trigonal Pb<sub>2</sub>CdSeTe<sub>2</sub> in P3m1, sulfur replacing tellurium (STe) (next to 6 Pb), 1 out of 8 / r²SCAN / a: 4.383 Å / unit-cell edge length c: 10.90 Å / average distance from the impurity site to the 6 nearest atoms: 3.094 Å / ΔV<sub>atom</sub>/V<sub>atom</sub>: -1.356 %